[transition-state theory on rev-vdW-DF2//r²SCAN+rVV10] β-Si3N4(0001) with 6.0 NH2 and 6.0 NH per nm², etch step (*N)2(*NH)Si(CH3) + HF(g) → (*N)2(*NH)SiF + CH4(g) (HF replacing CH3), 1.50 nm² cell (remark: r2SCAN+rVV10 missed its lab check on barriers; a higher saddle may lie on the way): log10 of the rate of crossing the barrier in s⁻¹ (from the gas at 1 Torr, per free site, 250 °C) = -8.7, log10 of the rate of crossing the barrier in s⁻¹ (from the gas at 1 Torr, per free site, 600 °C) = -3.9, log10 of the rate constant of crossing the barrier in s⁻¹ (from the adsorbed state, 25 °C) = -19.6, log10 of the rate constant of crossing the barrier in s⁻¹ (from the adsorbed state, 250 °C) = -5.4, log10 of the rate constant of crossing the barrier in s⁻¹ (from the adsorbed state, 600 °C) = 2.1